Calculated properties

[r²SCAN+D3(BJ)] TaWMo2Se8 (Imm2), In_Mo center, 1 in 4: lattice constant a = 3.411 Å, lattice constant b = 25.65 Å, lattice constant c = 5.918 Å, mean distance from the doped site to its 6 nearest neighbours = 2.680 Å, change in volume per atom = 3.594 %
[hybrid DFT (HSE06)] RbScO2, (110)-cut slab, about 10 Å thick (on the ordered crystal's own axes): ionization energy = 5.2 eV
[DFT-PBEsol] Ba6SeS4 (C2/m): formation energy = -1.9 eV per atom
[RS-DDH] NaLiScSbS4 (P2/m): computed band gap = 2.1 eV
[DFT (LDA)] NiCuAl (I4mm), (110) surface, 10.3 Å film (remark: doubtful: it includes the strain energy of another functional's geometry): surface energy = 2.0 J/m²
[DFT (r2SCAN)] Ba2MgPd4Sb3 (P-4m2), V_Pd^{×} center (site 1 of 3), 40-atom cell, from the pure elements: formation energy = 1.1 eV
[PET-OMat-S (machine-learned potential)] Sc3RhGa3Si2 (P-62m): shear modulus (Hill average) = 59.39 GPa, Young's modulus (Hill average) = 149.5 GPa, elastic constant C11 = 166.1 GPa, elastic constant C12 = 61.63 GPa, elastic constant C13 = 75.56 GPa, elastic constant C33 = 172.8 GPa
[hybrid DFT (HSE06)] Ga4B3As7 (Cm), V_Ga^{×} center (site 3 of 4), 42-atom cell (remark: doubtful): net spin moment of the cell = 0.500 μB, largest spin moment on one atom = 0.223 μB